According to PET-OMat-S (machine-learned potential), Mo3IrN (space group Pm-3m) has a lowest Γ-point phonon frequency excluding acoustic modes (imaginary reported as negative) of -71.23 1/cm. At the PET-OMAD-S (machine-learned potential) level, tetragonal Mg8Ag6AlIn (space group No. 139) shows a lowest Γ-point phonon frequency excluding acoustic modes (imaginary reported as negative) of 56.55 1/cm. At the r2SCAN+rVV10 level, tetragonal Ca2Au2STeF2 (space group No. 99) shows a lowest Γ-point phonon frequency excluding acoustic modes (imaginary reported as negative) of -93.83 1/cm. At the SevenNet-0 (machine-learned potential) level, monoclinic PtAg5 (space group No. 12) shows a lowest Γ-point phonon frequency excluding acoustic modes (imaginary reported as negative) of 53.55 1/cm. At the rVV10 level, triclinic C22H12N2O2S (space group No. 2) shows a lowest Γ-point phonon frequency excluding acoustic modes (imaginary reported as negative) of 30.42 1/cm. According to PET-MAD-S 1.6 (machine-learned potential), orthorhombic TaAsTe (space group No. 71) has a lowest Γ-point phonon frequency excluding acoustic modes (imaginary reported as negative) of 91.89 1/cm. According to LDA, orthorhombic AgZn5 (space group No. 65) has a lowest Γ-point phonon frequency excluding acoustic modes (imaginary reported as negative) of 100.8 1/cm. According to PET-OMAD-S+D3(BJ) (machine-learned potential), triclinic C12H14N4O6Zn (space group No. 2) (at 1 GPa) has a lowest Γ-point phonon frequency excluding acoustic modes (imaginary reported as negative) of 34.55 1/cm. At the SevenNet-0 (machine-learned potential) level, orthorhombic Nb3Al4 (space group No. 71) (remark: doubtful: it relaxed to a cell whose proportions differ from the given one's by over 8%) shows a lowest Γ-point phonon frequency excluding acoustic modes (imaginary reported as negative) of 32.70 1/cm. According to EAM (force field), monoclinic Ta6W (space group No. 12) has a lowest Γ-point phonon frequency excluding acoustic modes (imaginary reported as negative) of 83.71 1/cm. According to MACE-MPA-0 (machine-learned potential), SrAgSn (space group P-6m2) has a lowest Γ-point phonon frequency excluding acoustic modes (imaginary reported as negative) of 69.47 1/cm. According to GFN1-xTB (tight binding), Nb6W (space group R-3) has a lowest Γ-point phonon frequency excluding acoustic modes (imaginary reported as negative) of 77.21 1/cm. At the PBEsol level, Cs5AuO2Se (space group P4/mmm) shows a lowest Γ-point phonon frequency excluding acoustic modes (imaginary reported as negative) of 23.24 1/cm, a photon energy at which the absorption coefficient reaches 10 μm⁻¹ of 2.558 eV, a reflectance R at λ = 589 nm of 15.60 %, a 589 nm refractive index of 2.304, an optical constant k at λ = 589 nm of 0.052 and a 193 nm refractive index of 1.525. At the PET-OMat-S+D3(BJ) (machine-learned potential) level, trigonal Hg5ZnSTe5 (space group No. 156) shows a lowest Γ-point phonon frequency excluding acoustic modes (imaginary reported as negative) of 12.89 1/cm. According to BEEF-vdW, rhombohedral RaNiCl6 (space group No. 166) has a lowest Γ-point phonon frequency excluding acoustic modes (imaginary reported as negative) of -36.79 1/cm. At the SevenNet-l3i5 (machine-learned potential) level, orthorhombic Fe3Co3Pd2 (space group No. 69) shows a lowest Γ-point phonon frequency excluding acoustic modes (imaginary reported as negative) of -109.6 1/cm.